Calculated properties

Task: estimate the PBEsol on HSE06 geometries result for zinc-site molybdenum in ZnO (zinc oxide) (charge +2, spin 1, about C3v symmetry, nucleus: Zn with 4 O at 1.93 to 2.05 Å, 3.36 Å from the atom with the most spin, mean of 6 alike) (remark: the isotropic part lacks core polarization).
Answer: ⁶⁷Zn isotropic hyperfine interaction A$_{iso}$ 3.04 MHz and Zn-67 anisotropic HFCC A$_{dip}$ (A∥ = A$_{iso}$ + 2A_dip) 0.17 MHz